Compound  Space group  Method  Aggregate shear-wave velocity V<sub>S</sub> [km/s]  θ<sub>D</sub> from the mean sound velocity [K]
ordered Rb<sub>0.5</sub>K<sub>0.5</sub>HCl<sub>2</sub>  #97  PBEsol  1.816  207.7
Ca<sub>2</sub>MgSbAs  #36  PBEsol  2.755  305.3
K<sub>5</sub>NaO<sub>2</sub>S  #8  PBEsol  1.995  219.5
ordered CsCaSb<sub>0.25</sub>P<sub>0.25</sub>As<sub>0.5</sub>  #107  PET-MAD-S 1.6 (machine-learned potential)  1.815  178.3
ordered Ga<sub>0.75</sub>Al<sub>0.25</sub>Sb<sub>0.5</sub>P<sub>0.5</sub>  #35  PBEsol  2.866  327.8
AlInSi<sub>2</sub>O<sub>7</sub>  #5  r2SCAN  4.020  609.5
Fe<sub>6</sub>In<sub>5</sub>Pb  #71  PET-OMat-S (machine-learned potential)  2.056  258.7
FeCo<sub>2</sub>PtN  #123  HSE06  2.910  427.2
CuBSSe  #24  PBEsol  3.370  452.6
ordered Ag<sub>2</sub>Te<sub>0.75</sub>Se<sub>0.25</sub>  #1  PET-OMAD-S+D3(BJ) (machine-learned potential)  1.065  132.2
KRb3Cl4F4  Amm2  HSE03  1.580  180.3
Ni<sub>3</sub>AuIn<sub>8</sub>  #221  r2SCAN  1.869  227.9